Simulation summary

According to PBEsol on HSE06 geometries, the S-N pair (S_O–N_O) in monoclinic hafnium(IV) oxide (charge 0, spin 1/2, on the O site with 4 Hf at a mean 2.20 Å and the O site with 3 Hf at a mean 2.08 Å, about C1 symmetry, nucleus: Hf with 5 O at 2.06 to 2.25 Å, 1 N at 2.18 Å and 1 S at 2.59 Å, 2.18 Å from the atom with the most spin) (remark: this charge is never the stable one; the isotropic part lacks core polarization) has an A_iso(¹⁷⁷Hf) of -13.2 MHz and a ¹⁷⁷Hf anisotropic hyperfine parameter b (A∥ = a + 2b) of 2.18 MHz.